First-principles data

PET-OMat-S (machine-learned potential) run on BaPtZn (11-20) surface [P63/mmc, #194], 8.8 Å film finished: E_surf = 0.6 J/m2
r2SCAN+D3(BJ)-ATM run on CuC4N2H4Cl2 [C2/m, #12], free-standing 2D crystal, 2 layers finished: harmonic mean of the directional hole effective masses = 1.470 m_e, maximum site-projected spin moment = 0.609 μ_B
PBEsol run on PdNiGe2 [P21/m], (010) surface, 7.0 Å film finished: E_surf = 1.5 J/m2
r2SCAN run on CsCo2S2 (101) surface [I4/mmm, #139], 3.6 Å film finished: E_surf = 0.6 J/m2